Calculated properties

## rhombohedral Bi2Se3 [R-3m], Be substituting for Bi, 1 in 14
HSE06+D3(BJ) results
calculated largest energy gap near the Fermi level: 1.150 eV
calculated energy gap between occupied and unoccupied states: 0.000 eV
measured: undoped Bi2Se3 (tetradymite type, R-3m): band gap 0.28 eV